Simulation summary

## Ti$_{2}$NiZn (space group P4mm, No. 99)
DFT (r2SCAN) results
bulk modulus B: 141 GPa

## TiV$_{6}$Al$_{2}$ (space group C2/m, No. 12)
DFT (r2SCAN) results
bulk modulus B: 127 GPa

## YSc$_{3}$Al$_{4}$ (space group Pmma, No. 51)
DFT (r2SCAN) results
bulk modulus B: 76 GPa

## Te (space group R$\bar{3}$, No. 148)
r2SCAN+rVV10 results
bulk modulus B: 21 GPa
experimental value: Te (P3121): bulk modulus 23 GPa (298 K)

## TiV$_{2}$C (space group Cmcm, No. 63)
DFT (r2SCAN) results
bulk modulus B: 226 GPa

## TiNbMnFe (space group F$\bar{4}$3m, No. 216)
DFT (r2SCAN) results
bulk modulus B: 218 GPa

## MgCuAs (space group P4/nmm, No. 129)
DFT (r2SCAN) results
bulk modulus B: 87 GPa

## ZnGaON (space group Pca2$_{1}$, No. 29)
DFT (r2SCAN) results
bulk modulus B: 170 GPa